Calculated properties

At the rev-vdW-DF2 level, Mo4SeTe7 (P3m1) (+1.5% biaxial strain in the (0001) plane) (remark: doubtful: the gap is so narrow that the bands may be inverted) shows an electron effective mass m* of 0.76 mₑ.
According to PBEsol, SnZrSr₂O₆ (#87) has an electron effective mass m* of 0.51 mₑ.